First-principles data

We ran HSEsol on a (0 0 1)-oriented tetragonal Al3Ru surface (P4_2/mnm, tetragonal) (9.8 Å film) and found that its calculated energy gap is 0.00 eV.

When orthorhombic vanadium(IV) sulfide (Cmce, orthorhombic) is calculated with PBEsol+DMFT, the largest paramagnetic-state d-shell local moment at long times is 0.455 μ_B, the largest instantaneous d-shell magnetic moment is 1.807 μ_B and the QP mass enhancement is 1.439.

When tetragonal Al4NiRh2Ru (P4mm, tetragonal) is calculated with PBEsol, the frequency of the lowest Γ-point optical mode (negative values denote imaginary frequencies) is 98.94 1/cm.

We ran r2SCAN on neutral titanium on the iridium site (site 3 of 3) in tetragonal Ir4La2P3Ti (P-4m2, tetragonal) (30-atom cell) and found that its density of electronic states g(E) within roughly 0.4 eV on either side of the Fermi level is 0.602 states/eV per atom.

We ran optB86b-vdW+U on monoclinic Ca5MnP4 (Cm, monoclinic) (remark: not the ground state) and found that its max. atomic spin moment ms is 4.440 μ_B.

When rhombohedral Cl6InNa3 (R3, rhombohedral) is calculated with DD-RSH-CAM, the calculated largest energy gap near the Fermi level is 7.175 eV and the calculated HOMO-LUMO energy gap ΔEHL is 7.175 eV.

We ran r2SCAN+SOC on a neutral carbon interstitial in tetragonal AlPd3 (I4/mcm, tetragonal) (32-atom cell, Al-rich) (remark: doubtful: it includes the strain energy of another functional's geometry) and found that its formation energy E_f is 1.17 eV.

We ran PBEsol on nitrogen-site boron in hexagonal NZnZr2 (P6_3/mmc, hexagonal) (12.5% B) and found that its density of electronic states g(E) within roughly 0.4 eV on either side of the Fermi level is 0.617 states/eV per atom.

When orthorhombic CdHg3S2SeTe (Amm2, orthorhombic) is calculated with r2SCAN+D3(BJ) (remark: doubtful: it includes the strain energy of another functional's geometry), the enthalpy of formation is -0.31 eV atom⁻¹.

When Ta8Sn (I4/mmm) is calculated with MACE-MPA-0 (machine-learned potential), the volume per atom is 18.7 Å^3/atom.

We ran HSE06 on a neutral vacancy on the hafnium sublattice (site 3 of 3) in monoclinic C7Hf3Nb3Ti (Cm, monoclinic) (42-atom cell) and found that its density of electronic states g(E) within roughly 0.4 eV on either side of the Fermi level is 0.196 states/eV per atom.

When HfZrTi6Pd8In4Sb4 (C2) is calculated with HSE12 (remark: doubtful: it includes the strain energy of another functional's geometry), the alloy formation enthalpy from the C2 parent compounds ZrTi3Pd4In2Sb2 and HfTi3Pd4In2Sb2 is 0.008 meV per atom.